Task: estimate the r2SCAN+rVV10 result for Hg2SnI2 (space group No. 65).
Answer: mean Bader basin volume (Hg) 33.9 Å³, mean Bader basin volume (Sn) 23.8 Å³ and mean Bader basin volume (I) 44.2 Å³

Q: What does r2SCAN meta-GGA give for Hf2InB2 (space group No. 65)?
A: The mean Bader basin volume (Hf) is 14.1 Å³, the mean Bader basin volume (In) is 25.1 Å³ and the mean Bader basin volume (B) is 10.4 Å³.

Task: estimate the r2SCAN meta-GGA result for Y2NiGa10 (space group No. 139).
Answer: mean Bader basin volume (Y) 17.3 Å³, mean Bader basin volume (Ni) 14.3 Å³ and mean Bader basin volume (Ga) 18.7 Å³

Q: What does r2SCAN meta-GGA give for Ca4PdAu2 (space group No. 166)?
A: The mean Bader basin volume (Ca) is 15.6 Å³, the mean Bader basin volume (Pd) is 30.8 Å³ and the mean Bader basin volume (Au) is 44.6 Å³.